Computed values

Rb2Cu(O2)Cl4 (space group I4/mmm) by r²SCAN+rVV10 -> spacing between the uppermost valence band and the next one of like spin 0.75 eV
Sr₂AgF₆ (space group P1̄) by r2SCAN -> spacing between the uppermost valence band and the next one of like spin 0.09 eV